Simulation summary

* MgPd2Ga2 in P4/mbm: r2SCAN unscreened plasma energy of free electrons 5.10 eV, least unscreened plasma energy over polarisations 4.75 eV, lowest plasmon 12.06 eV, plasmonic quality −ε1/ε2 at 633 nm 0.23, sunlight absorbed by an opaque piece 37 %, daylight through a 10 nm film 18 %